Formula & Case & Method & Remark & C_Q (e²qQ/h) of ¹⁷O [MHz] & Electric field gradient asymmetry parameter \\
\hline
non-crystalline Ga-Zn oxide of metal composition Ga:Zn = 1:5 & O atom (bonded to 1 Ga and 3 Zn; 2.97 Å from the defect) at interstitial H (charge +1; as a hydroxyl; nearest metals Zn at 2.4 Å, Zn at 2.6 Å, Zn at 2.6 Å, Zn at 3.0 Å and Ga at 3.0 Å) & r2SCAN & such values missed their lab check; a learned potential made the glass & -1.94 & 0.44 \\